Computed values

crystal, space group, case, functional, remark, energy of substitution [eV]
rhombohedral Al1 As1 Ga6 P6, R3m, "indium replacing gallium (InGa) (site 3 of 6), 1 in 18", DFT-PBEsol, -, 0.47
monoclinic Mg1 Pb5 S1 Se5, P2/m, "phosphorus replacing selenium (PSe) (next to 6 Pb), 1 in 10", vdW-DF2, doubtful: it includes the strain energy of another functional's geometry, 2.05
rhombohedral Ge2 Si5 Sn7, R3m, "arsenic replacing germanium (AsGe) (next to 1 Si and 3 Sn), 1 in 6", GAM, doubtful: it includes the strain energy of another functional's geometry, 0.38
Fe2Al3Si, Fd-3m, "Ga substituting for Si, 1 in 4", PET-OMat-S (machine-learned potential), -, 0.96
trigonal Pt2 Si1 Sr1, P3₂12, "calcium replacing strontium (CaSr), 1 in 9", PET-MAD-S 1.6 (machine-learned potential), -, -0.04
Ge4Sb2Te7, R-3m, "Bi substituting for Te (site 4 of 4), 1 in 28", rVV10, -, 0.97
orthorhombic Cu1 La1 O3, Imma, "zinc replacing copper (ZnCu), 1 in 8", PET-OMat-S (machine-learned potential), -, -1.05
trigonal C2 Ta1 Zr1, P3m1, "lead replacing tantalum (PbTa) (site 2 of 3), 1 in 9", DFT-r2SCAN, -, 7.81
monoclinic Al1 As5 Ga6 P2, Cm, "silicon replacing gallium (SiGa) (site 6 of 6), 1 in 12", DFT (LDA), doubtful: it includes the strain energy of another functional's geometry, 1.32
trigonal Ca1 Pt8 Y3, P3m1, "copper replacing platinum (CuPt) (site 2 of 4), 1 in 24", DFT-HSE06, -, 0.72
tetragonal ordered Ga₀.₈Al₀.₂As, I4̄, "tin replacing aluminum (SnAl), 1 in 4", DFT-r2SCAN, doubtful, 1.84
SrLa2ZrO6, R3, "V substituting for Zr, 1 in 4", r²SCAN+D3(BJ)-ATM, -, 3.76
hexagonal C1 Sb2 Ti6, P6̄2m, "chlorine replacing carbon (ClC), 1 in 6", DFT-HSE06, -, 1.22
orthorhombic Hg1 K2 Te2, Ibam, "bismuth replacing tellurium (BiTe), 1 in 12", DFT-HSE06, -, 1.86
hexagonal ordered In₁.₅Al₀.₅O₃, P6̄m2, "selenium replacing oxygen (SeO) (next to 4 In), 1 in 18", DFT (LDA), doubtful: it includes the strain energy of another functional's geometry, 3.34
A15 V₃Sn, -, "arsenic replacing tin (As(Sn)), 1 in 8", DFT-HSE06, doubtful: it includes the strain energy of another functional's geometry, -1.85
rhombohedral Lu2 O3, R3̄c, "sulfur replacing oxygen (SO), 1 in 18", DFT-r2SCAN, -, 3.43
cubic B1 Co6 Zr2, Fm3̄m, "iron replacing cobalt (FeCo), 1 in 24", PET-OMat-S (machine-learned potential), -, 0.40
In6GaN7, R-3, "Ti substituting for In, 1 in 12", DFT-PBEsol, -, -2.77
majindeite (Mg₂Mo₃O₈), -, "silver replacing magnesium (AgMg) (6-fold site), 1 in 4", DFT-r2SCAN, doubtful: a label or description may not fit the structure that was computed, 5.75
monoclinic Nb1 Rh5 Zr6, C2/m, "scandium replacing zirconium (ScZr) (next to 2 Nb and 6 Rh), 1 in 12", optB88-vdW, doubtful: it includes the strain energy of another functional's geometry, -0.25
triclinic Bi4 Mg1 O8, P1, "tin replacing bismuth (SnBi) (site 3 of 4), 1 in 8", DFT-PBEsol, -, -1.66
monoclinic Ge3 Si2 Sn1, P2₁, "niobium replacing tin (NbSn), 1 in 4", MS-PBEl, doubtful: it includes the strain energy of another functional's geometry, 2.59
alpha-cristobalite SiO2, P41212, "Se substituting for Si, 1 in 8", DFT-HSE06, -, 8.56